Crystal & Symmetry & Method & Density [g/cm³] & Cohesive energy [eV/atom] & States at Fermi level [per eV per atom] \\
\hline
tetragonal CdGd$_2$Pb$_2$ & P4/mbm & DFT (r2SCAN) & 9.90 & 3.44 & 0.32 \\